Computed values

Calculations on HCOOH* → HCOO* + H* on Mo(110) precovered with 8.9 Cl/nm² (lateral cell area: 1.12 nm²) with rev-vdW-DF2 (remark: not checked against measurements; the layer rearranges into a higher form than its reference, and a lower one may exist) yield a reaction energy (each species adsorbed separately) of -0.26 eV.
Calculations on the reaction SiH2* → SiH* + H* (decomposition of an adsorbed fragment; the group's H moves to a surface Si atom that is two bonds from its site) bridging the two atoms of one dimer (Si and Si) on otherwise clean Si(001)-2×1, strained by +3.0% in its plane (2.51 nm² cell) with RPBE//r2SCAN+rVV10 (remark: not checked against measurements; a bare dimer is flat rather than buckled in some state; on this stretched face a flat dimer may be lower; the path was followed in a higher electronic state) yield a reaction energy of 0.29 eV.
Calculations on the reaction Si-C + HF → Si-F + H-C of one molecule with one Si-C bond in amorphous Si42C10O64 cell representing H-free SiOC with 9 at.% C (at one 1.98 Å bond picked for a low product, with the attacked Si bonded to 3 O and 1 C, and the leaving C to 4 Si at angles of 108°, 108° and 120° to the bond) with r2SCAN+rVV10 (remark: this method missed its lab check on reaction energies; the glass is a bond-switching model) yield a reaction energy (from the free gas and the empty glass, negative if favourable) of -2.62 eV.
Calculations on the surface reaction PO* → O* + P* on the Si-terminated MnP-type RhSi(011) surface (axes b < a < c) with rev-vdW-DF2 (remark: not checked against measurements) yield a reaction energy (each species adsorbed separately) of 0.79 eV.
Calculations on the reaction SiI2N(C(CH3)(NCH(CH3)2))(CH(CH3)2)* → SiIN(C(CH3)(NCH(CH3)2))(CH(CH3)2)* + I* on Ni/Si-terminated NiSi(111) with r2SCAN+rVV10//rev-vdW-DF2 (remark: not checked against measurements; the surface itself rearranges) yield a reaction energy (each species adsorbed separately) of -0.94 eV.
With optB88-vdW//rev-vdW-DF2, we obtain for CH2C(O)CHC(CH)O* + O* -> CH2C(O)CHC(C)O* + OH* on Ru (10-11) (remark: not checked against measurements) a reaction energy (each species adsorbed separately) of 0.24 eV.
With r2SCAN+rVV10//rev-vdW-DF2, we obtain for the cleavage of cyclo[CH(SiH)CHCHCHCH]* to give C5H5* and SiH* over Si-terminated PtSi(011) (unit cell with b < a < c) (remark: not checked against measurements) a reaction energy (each species adsorbed separately) of 0.42 eV.
With RPBE//rev-vdW-DF2, we obtain for the reaction CN* → C* + N* on Ru/Si-terminated CsCl-type RuSi(110) (remark: not checked against measurements) a reaction energy (each species adsorbed separately) of 0.87 eV.